C₉H₄IN₃S₂ (No. 14) / rVV10 (remark: doubtful: it relaxed to a cell whose proportions differ from the given one's by over 8%) / bulk elastic modulus 14 GPa
CoPd4Ni2Cu (P4mm) / SevenNet-0 (machine-learned potential) / mean atomic volume 13.5 Å³ per atom
C8H6N2O2Te4 (P-1), at 1.5 GPa / DFT-r2SCAN / calculated energy gap 0.00 eV
V2C (P-3m1) / GFN1-xTB (tight binding) / bulk elastic modulus 121 GPa
VIrRhCo (No. 47), at 4 GPa / SevenNet-l3i5 (machine-learned potential) / mean atomic volume 12.9 Å³ per atom
ZnHg₄Se₂Te₃ (No. 8) / Stillinger-Weber (force field) / mean atomic volume 30.1 Å³ per atom
CaBi₂GeO₆ (No. 146) / SevenNet-0 (machine-learned potential) / bulk elastic modulus 83 GPa
C₆H₁₄N₂ (No. 14), +0.75% biaxial strain in the (001) plane / r²SCAN+D3(BJ)-ATM / directional harmonic mean hole mass ⟨1/m_h*⟩⁻¹ 2.295 m_0
Co8Ag (I4/mmm) / DFT-r2SCAN (remark: doubtful: it includes the strain energy of another functional's geometry) / heat of formation 0.16 eV atom⁻¹
Ca₂ZnO₃ (No. 71) / TM / electron effective mass 0.34 m_0
HfPd₂Se₆ (No. 12), +1% biaxial strain in the (010) plane / r²SCAN-L (remark: doubtful: the gap is so narrow that the bands may be crossed or inverted) / calculated energy gap 0.12 eV
Fe₂PtAlC (No. 123) / DFT (LDA) / DOS near E_F (about ±0.2 eV) 0.903 states/eV per atom / spin polarisation in the vicinity of the Fermi level -43.60 % / maximum local spin moment 0.609 μ_B